Calculated properties

LiRuZn2 (Fm-3m), on the lattice of ScRuZn2; PBEsol (remark: doubtful); density of states within about 0.2 eV of the Fermi level 0.528 states/eV per atom
KTi2CP (P4mm); LDA; density of states within about 0.2 eV of the Fermi level 0.317 states/eV per atom
Pt$_3$TeSe$_5$ (P3m1, no. 156), biaxially strained by +2.4% in the (0001) plane; rev-vdW-DF2 (remark: doubtful); density of states within about 0.2 eV of the Fermi level 0.359 states/eV per atom
Cu2Ag5In3 (Pm), at 1.5 GPa; PBE; density of states within about 0.2 eV of the Fermi level 0.327 states/eV per atom
L12 TiPd$_3$, at the lattice parameters of TiZn$_3$; rSCAN (remark: doubtful); density of states within about 0.2 eV of the Fermi level 0.328 states/eV per atom; mean Fermi velocity 2.579 10⁵ m/s
WZrTe$_4$ (P-6m2, no. 187); optB88-vdW; density of states within about 0.2 eV of the Fermi level 0.259 states/eV per atom
Fe$_3$CdSn (R3m, no. 160), (0001) in-plane biaxial strain of +1.5%, no out-of-plane cell relaxation; PBE; density of states within about 0.2 eV of the Fermi level 0.925 states/eV per atom; spin polarisation near the Fermi level -43.58 %; largest spin moment on one atom 2.283 μB; energy relative to the unstrained cell 4.084 meV/atom; mean in-plane stress, positive in tension 3.003 GPa
WTiO4 (I-4m2), +1% biaxial strain in the (001) plane; PBEsol+U; density of states within about 0.2 eV of the Fermi level 0.351 states/eV per atom; energy relative to the unstrained cell 4.514 meV/atom; mean in-plane stress, positive in tension 6.794 GPa